Simulation summary

A two-dimensional (2D) nanosheet of Sc2Te3 (R-3m, No. 166) (2 ML) was studied in r2SCAN+rVV10, where its calculated band-gap energy equals 0.59 eV.

Within r2SCAN, the (100) facet of TiSi2-type TiGe2 (film 6.2 angstroms in thickness) is found to have a work function of 4.12 eV.

A Bi dopant on a Si site (BiSi) in β-MoSi2 (substituted fraction x = 1/18) was studied in LDA (remark: doubtful: it includes the strain energy of another functional's geometry), where its energy of substitution equals 4.40 eV.

Within PBE, the (11-20) surface of trigonal BaSi2 (P-3m1) (8.2 Å film) is found to have a mean nearest-neighbor separation of 2.765 Å, a slab thickness between the outermost nuclei of 6.766 Å and a minimum interatomic distance of 2.373 Å.

A (001) slab of SiO2 (thickness ~9 Å, Se replacing the outermost O atoms) was studied in r2SCAN, where its ionization energy equals 6.77 eV.

Within LDA (VWN), ordered LaIn0.5Ga0.5O3 (R-3, No. 148) is found to have a m_e* of 0.53 m_0.

Within PBEsol, the (110) facet of delta′-Ti2N (film 7.3 angstroms in thickness) is found to have a mean nearest-neighbor separation of 1.987 Å, a slab thickness between the outermost nuclei of 5.717 Å and a minimum interatomic distance of 1.916 Å.

The (001) surface of TiGe2O6 (C2) (5.8 Å film) was studied in revPBE, where its ionization energy equals 7.07 eV.

Within LDA, the (10-10) surface of HfZr2N3 (P-3m1) (8.3 Å film) is found to have a density of states N(E) averaged over approximately E_F ± 0.2 eV of 0.484 states/eV per atom.

A (11-20) film of TiCu (about 8 Å thick) was studied in PBE, where its work function equals 3.18 eV.

Neutral interstitial N (N_i) in ordered Ge0.5Si2.5N4 (I-4, No. 82) (28-atom simulation cell) was studied in PBEsol, where its net spin magnetization integrated over the cell equals 1 μ_B and its largest local spin magnetic moment μ_spin equals 0.327 μ_B.

Within PBE, SrCaHfRuO6 (I-4) (remark: doubtful: it includes the strain energy of another functional's geometry) is found to have an alloy formation enthalpy from the I4/m parent compounds Sr2HfRuO6 and Ca2HfRuO6 of 4.285 meV per atom.